Simulation summary

Al5CoTi2 in P4/mmm, no. 123 (at 3 GPa) was studied in PBEsol, where its magnetic moment equals 0.10 μB per atom.

InLaNa2Se4 in P2/m, no. 10 was studied in PET-MAD-S 1.6 (machine-learned potential) (remark: without LO-TO splitting), where its highest optical phonon frequency at Γ equals 198 1/cm.

CaLa2MgO5 in Immm, no. 71 was studied in r2SCAN, where its V/N equals 14.7 Å³/atom.

Co2MoNiO6 in R3, no. 146 was studied in SevenNet-0 (machine-learned potential) (remark: without LO-TO splitting), where its highest optical phonon frequency at Γ equals 724 1/cm.

CSiSn6 in P3m1, no. 156 was studied in rSCAN (remark: doubtful: it includes the strain energy of another functional's geometry), where its formation energy from the elements equals 0.51 eV/atom.

Ir3Al in I4/mcm (+2% biaxial strain in the (001) plane) was studied in PET-MAD-S 1.6 (machine-learned potential), where its V/N equals 14.3 Å³/atom.

C6Ge3NbTa2 in P3m1, no. 156 was studied in PBEsol (remark: without LO-TO splitting), where its highest optical phonon frequency at Γ equals 687 1/cm.

NiAs-type scandium monotelluride (uniaxially strained by -0.8% along [11-20]) was studied in HSE06, where its DOS near EF (about ±0.2 eV) equals 0.484 states/eV per atom.

Within r2SCAN, iron(II) selenide in P63/mmc, no. 194 (remark: not the ground state; doubtful: it relaxed to a cell whose proportions differ from the given one's by over 8%) is found to have a DOS near EF (about ±0.2 eV) of 0.949 states/eV per atom, a mean magnitude of the group velocity on the Fermi surface of 2.126 10⁵ m/s, a spin polarization near EF of -48.19 % and a highest spin moment of any atom of 3.277 Bohr magnetons.

As4CoFe4 in I4/m, no. 87 was studied in PBEsol, where its V/N equals 13.2 Å³/atom.

Within r2SCAN, Au2InSb in P21/m, no. 11 is found to have a V/N of 22.0 Å³/atom.

Within HSE06, Cu2Rh7Sr3 in R-3m, no. 166 (at 2.5 GPa) is found to have a V/N of 17.4 Å³/atom.

Within HSE06, AsCl6Cs in R-3m, no. 166 is found to have a density of 2.690 g/cm3, a mean nearest-neighbour distance of 2.456 Å, a unit-cell parameter a of 6.959 Å, a unit-cell edge length c of 18.57 Å and an average distance from the As site to its 6 nearest neighbors of 2.246 Å.

CuMgRbTe2 in I-4m2, no. 119 (uniaxially strained by +1% along [110]) was studied in r2SCAN (remark: doubtful), where its hole effective mass (harmonic mean over directions) equals 0.614 m_e.

Within LDA, Hg3Pb3S2Se4 in Cm, no. 8 is found to have a theoretical smallest direct gap of 0.719 eV.

Within PBEsol, Ca4SbS2Cl in I4/mmm is found to have a theoretical smallest direct gap of 1.087 eV.